short-circuited Mo(110)/Pca2_1-Hf0.5Zr0.5O2(001)/Mo(110) heterostructure, 8 cation planes thick, ordered alloy, bcc Mo strained to fit the film, abrupt single-domain model, polarization counted from cubic fluorite, with 1/2 F added for each outermost cation at its top interface, at the bottom electrode by RPBE on r2SCAN+rVV10 geometries (remark: the same calculation in r2SCAN+rVV10 missed its lab check; includes any change in the interface's bonding) => change in the electron barrier on polarization switching (pointing away from the electrode minus toward it) 0.00 eV
HfN(110)/FE-Hf0.5Zr0.5O2(001) (Pca2_1)/HfN(110) junction at zero bias (short circuit), ordered alloy, 8 cation layers thick, HfN (NaCl structure) strained to the film's in-plane lattice, single-domain state, abrupt interfaces, polarization zero at cubic fluorite by PBEsol on r2SCAN+rVV10 geometries (remark: the same calculation in r2SCAN+rVV10 missed its lab check; the electrode is strained by up to 5.1%; a band edge may be pinned at the Fermi level; electrons in the film probably pin an interface's barrier; includes any change in the interface's bonding) => change in the electron barrier on polarization switching (pointing away from the electrode minus toward it) 0.55 eV
short-circuited capacitor of wurtzite Al0.67Sc0.33N (0001) between a Pt(111) bottom electrode and an Au(111) top electrode, 8 cation planes thick, ordered alloy with zigzag chains of the rarer cation, fcc Pt and fcc Au strained to fit the film, abrupt single-domain model, at the bottom electrode by TASK on r2SCAN+rVV10 geometries (remark: the same calculation in r2SCAN+rVV10 missed its lab check; includes any change in the interface's bonding) => change in the electron barrier on polarization switching (pointing away from the electrode minus toward it) -0.39 eV
orthorhombic (Pca2_1) HfO2(001) ferroelectric capacitor with Ti-terminated TiN(111) electrodes at zero bias, 8 cation planes thick, rock-salt TiN strained to fit the film, abrupt single-domain model, polarization counted from cubic fluorite, with 1/2 O removed and 1/2 N added for each outermost cation at its top interface, at the top electrode by PBEsol on r2SCAN+rVV10 geometries (remark: the same calculation in r2SCAN+rVV10 missed its lab check; a band edge is near the Fermi level in r2SCAN+rVV10, so carriers may spill into the film; electrons in the film probably pin an interface's barrier; includes any change in the interface's bonding) => change in the electron barrier on polarization switching (pointing away from the electrode minus toward it) 1.08 eV
orthorhombic (Pca2_1) Hf0.5Zr0.5O2(001) ferroelectric capacitor with O-terminated RuO2(100) electrodes at zero bias, 8 cation planes thick, ordered alloy, rutile RuO2 strained to fit the film, abrupt single-domain model, polarization counted from cubic fluorite, with 1/2 O added for each outermost cation at its top interface, at the bottom electrode by r2SCAN+rVV10 (remark: this method missed its lab check; sensitive to spin; includes any change in the interface's bonding) => change in the electron barrier on polarization switching (pointing away from the electrode minus toward it) 1.40 eV, effective screening length 0.146 Å
a shorted capacitor of wurtzite Al0.67Sc0.33N (0001) on Pt(111) and under W(110), 8 cation planes thick, ordered alloy with zigzag chains of the rarer cation, fcc Pt and bcc W strained to fit the film, abrupt single-domain model, at the top electrode by LDA on r2SCAN+rVV10 geometries (remark: the same calculation in r2SCAN+rVV10 missed its lab check; an electrode reconstructed; includes any change in the interface's bonding) => change in the electron barrier on polarization switching (pointing away from the electrode minus toward it) -0.35 eV
short-circuited Mo(110)/Pca2_1-HfO2(001)/Mo(110) heterostructure, 8 cation planes thick, bcc Mo strained to fit the film, abrupt single-domain model, polarization counted from cubic fluorite, with 1 O added for each outermost cation at its top interface, at the bottom electrode by LDA on r2SCAN+rVV10 geometries (remark: the same calculation in r2SCAN+rVV10 missed its lab check; includes any change in the interface's bonding) => change in the electron barrier on polarization switching (pointing away from the electrode minus toward it) -0.43 eV
short-circuited metal-insulator-metal stack (metal: Cr(001), insulator: wurtzite AlN(0001)), MFM stack with abrupt interfaces, single-domain FE of 8 cation layers, BCC chromium strained to the FE lattice by LDA on r2SCAN+rVV10 geometries (remark: the same calculation in r2SCAN+rVV10 missed its lab check; sensitive to spin; includes any change in the interface's bonding) => change in the electron barrier on polarization switching (pointing away from the electrode minus toward it) 0.00 eV
Re(0001)/w-Ga0.67Sc0.33N(0001)/Re(0001) junction in short circuit, thickness: 8 cation planes, alloy ordering: zigzag chains of the minority cation, electrodes: hcp Re strained to the film, domain state: single by PBEsol on r2SCAN+rVV10 geometries (remark: the same calculation in r2SCAN+rVV10 missed its lab check; an interface reacted; includes any change in the interface's bonding) => change in the electron barrier on polarization switching (pointing away from the electrode minus toward it) -0.13 eV
RuAl(110)/FE-Hf0.5Zr0.5O2(001) (Pca2_1)/RuAl(110) junction at zero bias (short circuit), 8 cation planes thick, ordered alloy, CsCl-type RuAl strained to fit the film, abrupt single-domain model, polarization counted from cubic fluorite, with 1/2 F added for each outermost cation at its top interface, at the bottom electrode by spin-polarized r2SCAN+rVV10 on geometries relaxed without spin (remark: the same calculation in r2SCAN+rVV10 missed its lab check; includes any change in the interface's bonding) => change in the electron barrier on polarization switching (pointing away from the electrode minus toward it) -0.02 eV
short-circuited ZrB2(0001)/Ga0.67Sc0.33N(0001)/ZrB2(0001) capacitor with a wurtzite film and Zr-terminated electrodes, 8 cation layers, chemically ordered alloy with zigzag chains of the minority cation, AlB2-structured ZrB2 strained to fit the film, single ferroelectric domain by LDA on r2SCAN+rVV10 geometries (remark: the same calculation in r2SCAN+rVV10 missed its lab check; an interface reacted; carriers spilled into the film in r2SCAN+rVV10, so barriers and fields reflect a pinned band edge, not the interface; includes any change in the interface's bonding) => change in the electron barrier on polarization switching (pointing away from the electrode minus toward it) -1.70 eV
shorted thin-film capacitor of wurtzite-structured Al0.86B0.14N(0001) with Ta-terminated TaN(111) as top and bottom electrodes, 8 cation layers thick, ordered alloy with zigzag minority-cation chains, rock-salt TaN strained to match the film, single domain by r2SCAN+rVV10 (remark: this method missed its lab check; an interface reacted; includes any change in the interface's bonding) => change in the electron barrier on polarization switching (pointing away from the electrode minus toward it) -0.09 eV, effective screening length -0.003 Å